Simulation summary

We ran RPBE on the (010) face of CsGaS₂-mC16 (space group C2/c, no. 15) (remark: relaxed again to an a axis 10% longer than its try's) and found that its C adsorption energy (RPBE) is 4.17 eV.